DFT results

Compound & System & Theory & Remark & E_seg^FS (substitutional site in bulk Ru → most stable site on either fracture surface, negative = bound) [eV] \\
\hline
Zn at the (11-23)[1-100] symmetric tilt grain boundary in hcp Ru & one solute atom per 0.83 nm² & r²SCAN & not checked against measurements; the host has moments that may be an artifact & -1.90 \\